DFT results

near-interface V_N–H defect in the HfO$_2$/GaN(0001) stack, 1.5 Å deep in GaN, interface 1, Ga-face (0001) GaN/HfO$_2$; HISS (remark: one site in one model; a metastable level in HSE06; includes a wider rearrangement of the stack; its depth differs with its charge; the same calculation in HSE06 missed its lab check); transition level above valence band of GaN (+1/0) 2.92 eV; transition level above valence band of GaN (0/-1) 4.01 eV; transition level above valence band of GaN (-1/-2) 3.72 eV
H interstitial defect near the SiO$_2$–GaN(1-100) interface, on the a-SiO$_2$ side, 3.3 Å from interface 1, bonds: 1 O at charge +1, 1 Si at charge -1; HISS (remark: one site in one model; one charge is only metastable; its depth differs with its charge; the same calculation in HSE06 missed its lab check); transition level above valence band of GaN (+1/0) 5.25 eV
N on O's site near the interface of Al2O3 on GaN(0001), 1.8 Å into the amorphous Al2O3 from interface 2, the N face, (000-1), of GaN against Al2O3, at a site bonded to 3 Al; r²SCAN (remark: one site in one model; the defect moves or rebonds away from this site; the same calculation in HSE06 missed its lab check); transition level above valence band of GaN (0/-1) 0.56 eV
Ga vacancy near the interface of coherently strained Al$_{0.5}$Ga$_{0.5}$N on GaN(0001), 6.2 Å inside GaN from its Ga-polar (0001) interface with Al$_{0.5}$Ga$_{0.5}$N (interface 1), bonded to 4 N; HSE06 (remark: one site in one model; a metastable level; the defect moves or rebonds away from this site; a broken-symmetry spin state; this method missed its lab check); transition level above valence band of GaN (+2/+1) 0.97 eV; transition level below conduction band of GaN (+2/+1) 2.24 eV; transition level above valence band of Al0.5Ga0.5N (+2/+1) 1.45 eV; transition level below conduction band of Al0.5Ga0.5N (+2/+1) 2.70 eV
a Ga dangling bond (backed by three N) with added H near the interface of Si3N4 on the polar faces of GaN, 0.6 Å into the GaN from interface 1, the Ga face, (0001), of GaN against Si3N4; HSE06 (remark: one site in one model; one charge is only metastable; a lower structure may be missing; the passivant doesn't stay bonded at the defect; a form with H as a separate proton is probably lower; the defect moves or rebonds away from this site; this method missed its lab check); transition level above valence band of GaN (0/-1) 5.13 eV
single aluminum vacancy near the interface of fully strained Al$_{0.25}$Ga$_{0.75}$N on (0001)-oriented GaN, 3.5-Å depth in Al$_{0.25}$Ga$_{0.75}$N relative to interface 2, where Al$_{0.25}$Ga$_{0.75}$N meets the (000-1) N-face of GaN, 4 bonds to N; HISS (remark: one site in one model; the defect moves or rebonds away from this site; the same calculation in HSE06 missed its lab check); transition level above valence band of GaN (+4/+3) 0.44 eV; transition level above valence band of GaN (+3/0) 1.07 eV
O interstitial defect near the Al$_2$SiO$_5$–GaN(0001) interface, 3.1 Å into the amorphous Al2SiO5 from interface 2, the N face, (000-1), of GaN against Al2SiO5, bonded to 1 Al + 1 O at charge +1, bonded to 1 Al + 1 Si at charge -2; HSE06 (remark: one site in one model; a metastable level; the defect moves or rebonds away from this site; this method missed its lab check); transition level above valence band of GaN (0/-1) 2.12 eV; transition level below conduction band of GaN (0/-1) 1.09 eV; transition level above valence band of amorphous Al2SiO5 (0/-1) 3.02 eV; transition level below conduction band of amorphous Al2SiO5 (0/-1) 2.70 eV